compound, space group, case, method, remark, result
wurtzite GaN, P63mc, "Mn on Ga's site next to a vacancy of N, charge +2, spin 3/2, about Cs symmetry", DD-PBE0 on HSE06 geometries, may be spin-contaminated, net unpaired spin on all gallium atoms combined -0.38 electrons; net unpaired spin on all manganese atoms combined 3.63 electrons; net unpaired spin on all nitrogen atoms combined -0.25 electrons
monoclinic gallium sesquioxide, -, "Tc dopant on a Ga site, +2 charge state, total spin 1, Ga site with 6 bonds to O averaging 2.00 Å, approximate point group C1", r2SCAN on HSE06 geometries, -, net unpaired spin on all gallium atoms combined 0.06 electrons; net unpaired spin on all oxygen atoms combined 0.37 electrons; net unpaired spin on all technetium atoms combined 1.56 electrons
InGaZnO4, P2/m, "N on O's site next to a vacancy of In, Ga and Zn ordered in rows, charge -1, spin 1/2, on the In site with 6 O at a mean 2.19 Å and the O site with 1 Ga and 3 In at a mean 2.15 Å, about C1 symmetry", HSE06 hybrid DFT, this charge is never the stable one, net unpaired spin on all gallium atoms combined 0.00 electrons; net unpaired spin on all indium atoms combined 0.01 electrons; net unpaired spin on all nitrogen atoms combined 0.70 electrons; net unpaired spin on all oxygen atoms combined 0.30 electrons; net unpaired spin on all zinc atoms combined 0.00 electrons